r2SCAN run on ScPd3Au4 (Immm) finished: ħω_p (intraband, unscreened) = 4.65 eV, lowest principal unscreened plasma frequency = 3.86 eV, solar absorptance of an opaque sample = 39 %, daylight transmission at 10 nm thickness = 18 %, bandwidth of hyperbolic dispersion = 0.00 eV, average interband ε₂ between 800 and 2500 nm = 32
r2SCAN run on BaPb3 (R-3m) finished: real dielectric function ε1(633 nm) = -8.5, imaginary dielectric function ε2(633 nm) = 19